Simulation summary

With r2SCAN, we obtain for Lu15BiZr16O56 (C2) a formation energy from the elements of -3.60 eV atom⁻¹.
Calculations on Ca4Zr3TiO12 (I4mm, tetragonal) with r²SCAN+rVV10 yield a crystal density of 4.14 g/cc, an energy above the lowest-energy combination of other phases of 135 meV atom⁻¹ and a cohesive energy of the solid of 6.78 eV atom⁻¹.
Calculations on TaPd6In (P4/mmm) with r2SCAN yield a volume of 15.6 Å3/atom.
Calculations on LiAg3O2 (Ibam, orthorhombic) with r2SCAN yield a formation energy from the elements of -0.67 eV atom⁻¹.
With HSE06 with spin-orbit coupling, we obtain for Ba3In2Sb4 (Pnnm, orthorhombic) a difference between the direct and fundamental band gaps (HSE06+SOC) of 0.00 eV and an Eg(HSE06) − Eg(HSE06+SOC) of 0.20 eV.
With r2SCAN, we obtain for a (110)-oriented surface of La3NbO7 (Cmcm, orthorhombic) a specific surface energy of 0.95 J/m^2.
With r2SCAN, we obtain for the S interstitial in Cu7Ag (Pmmm, orthorhombic) a binding energy of an extra sulfur atom to the host lattice of -1.40 eV, a lattice volume expansion due to a single sulfur interstitial of 25.0 Å3 and a difference in total cell magnetic moment (with minus without one interstitial S atom) of 0.00 μ_B.
Calculations on Ca3Ga3Si2 (Cmcm, orthorhombic) with r2SCAN yield a volume of 22.6 Å3/atom.